DFT results

Crystal & Symmetry & Functional & Bulk modulus [GPa] \\
\hline
SmVO3 & Pnma & r²SCAN+U+rVV10 & 203 \\
monoclinic Na$_3$TlAg$_2$O$_6$ & No. 12 & r²SCAN+rVV10 & 78 \\
LaBi3Te6 & P21/m & r²SCAN+rVV10 & 33 \\
monoclinic Eu$_2$Mo$_3$O$_{12}$ & - & r²SCAN & 65 \\